Formula & Case & Functional & Remark & Lower limit of log10 of the uptake rate on Cu(111) over that on HfO2 (150 °C) & Lower limit of log10 of the uptake rate on Cu(111) over that on HfO2 (250 °C) & Upper limit of log10 of the uptake rate on Cu(111) over that on HfO2 (150 °C) & Upper limit of log10 of the uptake rate on Cu(111) over that on HfO2 (250 °C) \\
\hline
pair of bare Cu(111) and, as its reference, amorphous HfO$_{2}$ with 6.7 OH/nm² & initial uptake of dichlorobis(cyclopentadienyl)hafnium after the inhibitor (dimethylamino)trimethylsilane (100 Pa; a full layer wherever it stays), P$_{prec}$ = 10 Pa & transition-state theory on optB88-vdW//r2SCAN+rVV10 (no better than guessing on published processes) & r2SCAN+rVV10 missed its lab check on sticking probabilities; first steps on ideal surfaces, not a film's selectivity; one patch of a glass that a learned potential made; the limits are for a further step that takes 1 s or no time; this approach missed its lab check on selectivity; uptake on Cu(111) may be too high; uptake on HfO2 is rough & 9.3 & 4.8 & 16.6 & 12.9 \\